Simulation summary

| crystal | space group | case | method | remark | defect concentration for a 10% reduction in lattice thermal conductivity at 300 K [per cm³] | defect concentration for a 50% reduction in lattice thermal conductivity at 300 K [per cm³] |
|---|---|---|---|---|---|---|
| 3C-SiC | F-43m | Be on Si's site, charge -1, 1 unpaired electron, no free-carrier scattering | PBEsol (partly with r2SCAN force constants) + T-matrix and Boltzmann transport | the same calculation in r2SCAN missed its lab check on dopants that give free carriers; the defect's scattering is probably a little low; leaves out scattering by the defect's spin or reorientation; may not be converged in the phonon mesh; from a small supercell, whose images affect the defect strongly; sensitive to a small gap between the defect's levels | 1.1e+19 | 1.5e+20 |